Computed values

amorphous InGaZnO4, O atom (bonded to 1 In, 1 Ga and 1 Zn; 2.92 Å from the defect) at an O vacancy (charge 0; the missing O was bonded to 1 In and 3 Zn; nearest metals In at 1.5 Å, Zn at 2.0 Å, Zn at 2.1 Å, Zn at 2.2 Å and Ga at 3.9 Å) by LAK on r2SCAN geometries (remark: such values missed their lab check; a learned potential made the glass) -> C_Q (e²qQ/h) of ¹⁷O 5.48 MHz